Simulation summary

Pt4NiGa in Cmmm, spins alternating (110) planes by PBEsol -> volumetric mass density 17.97 g/cm^3, average nearest-neighbor distance 2.615 Å
VAu4 in #12, +1% (100) biaxial strain by PBEsol -> net spin moment 0.00 μB per atom; vs experiment: unstrained VAu4 (I4/m): saturation moment per atom 0.2 μB (approximate, one of several experimental values)
CO2 in #136 by MACE-MPA-0+D3(BJ) (machine-learned potential) (remark: doubtful: it relaxed to a cell whose proportions differ from the given one's by over 8%) -> E_form -1.51 eV per atom
LaZn3O4 in #223 by r2SCAN+D3(BJ) -> DOS within ~0.4 eV of EF 0.170 states/eV per atom
IrSb in #216 by PET-MAD-S 1.6 (machine-learned potential) -> Hill shear modulus 9.38 GPa, polycrystalline Young's modulus (Hill) 27.38 GPa, energy per atom referenced to the P63/mmc structure 428.3 meV/atom, polycrystalline Poisson's ratio ν (Hill average) 0.459, aggregate compressional wave velocity VP 3.492 km/s, polycrystalline transverse sound velocity 0.961 km/s
Cd5Zn2Se7 in R3m, +1% biaxial strain in the (0001) plane by HSE06 -> a-axis length 4.289 Å, lattice parameter c 72.77 Å, volumetric mass density 5.353 g/cm^3, average nearest-neighbor distance 2.583 Å, smallest first-neighbour distance of selenium 2.463 Å, longest Se bond length in the first coordination shell 2.661 Å
Ti2V2C3 in #160 by GFN1-xTB (tight binding) -> atomic volume 10.0 A^3/atom
LaSn2TaO6 in #225 by SCAN -> strong-absorption onset (α = 10 μm⁻¹) 2.798 eV, spectral reflectance at 589 nm 25.26 %, refractive index at a wavelength of 589 nm 3.007, refractive index at a wavelength of 193 nm 1.519, extinction coefficient k at 193 nm 1.602
AuPF6 in #216 by SevenNet-0 (machine-learned potential) -> energy per atom referenced to the Fm-3m structure -14.71 meV/atom
HfPd2Cu in #59 by r2SCAN -> volumetric mass density 12.37 g/cm^3, average nearest-neighbor distance 2.716 Å, a-axis length 4.563 Å, b lattice parameter 5.556 Å, lattice parameter c 4.816 Å, shortest interatomic distance involving Pd 2.709 Å
Zn2Sn2AsP2Sb in P1 by HSE06 -> calculated energy band gap 0.87 eV
CaBi2SiO6 in #146 by r2SCAN -> direction-averaged hole mass mh (harmonic mean) 1.966 m_e
CsVCl6 in #12 by HSE06 -> volumetric mass density 2.452 g/cm^3, average nearest-neighbor distance 2.427 Å, a-axis length 10.86 Å, b lattice parameter 7.388 Å, lattice parameter c 8.173 Å, angle between the a and c axes of the conventional cell 125.0 °
ordered In0.75Al0.25P0.75As0.25 in #8 by r2SCAN -> a-axis length 8.273 Å, b lattice parameter 8.259 Å, lattice parameter c 7.142 Å, volumetric mass density 4.493 g/cm^3, average nearest-neighbor distance 2.456 Å, angle between the a and c axes of the conventional cell 125.2 °
LaTiNi2Ge2 in #164 by PET-OMat-S (machine-learned potential) (remark: without LO-TO splitting) -> highest-frequency Γ mode without LO–TO splitting 239 cm⁻¹
stibivanite-2M (Sb2VO5), ↑↓↑↓ spin stacking of (001) planes by mTASK -> net spin moment 0.00 μB per atom
Ba2Pt3CuSn4 in #115 by PBEsol -> atomic volume 23.5 A^3/atom
Hf2Ti2NbN5 in #166, +1.2% (0001) biaxial strain by PET-MAD-S 1.6 (machine-learned potential) -> energy relative to the unstrained structure 3.265 meV/atom, mean in-plane normal stress in the tension-positive convention 4.076 GPa
BaIrGeO6 in #149 by MACE-MPA-0 (machine-learned potential) -> K0 86 GPa
Ba2SrAl2SnO9 in #164, +0.75% (0001) biaxial strain by PBEsol -> atomic volume 12.4 A^3/atom
Y4SeTe5 in C2/m, -2.4% biaxial strain in the (010) plane by r2SCAN -> a-axis length 18.37 Å, b lattice parameter 4.362 Å, lattice parameter c 8.472 Å, volumetric mass density 5.407 g/cm^3, average nearest-neighbor distance 2.974 Å, smallest first-neighbour distance of selenium 3.013 Å
ordered LiCNSe0.5S0.5 in #1, P1 ordering, 67% unlike pairs by HSE06 -> atomic volume 22.2 A^3/atom
β-GaS in #194, uniaxial strain ∥ [11-20]: +1.5%, transverse dimensions constant by HSE06+D3 -> average nearest-neighbor distance 2.329 Å, smallest first-neighbour distance of sulfur 2.329 Å, longest S bond length in the first coordination shell 2.339 Å
CaAuAs in #187 by r2SCAN -> K0 69 GPa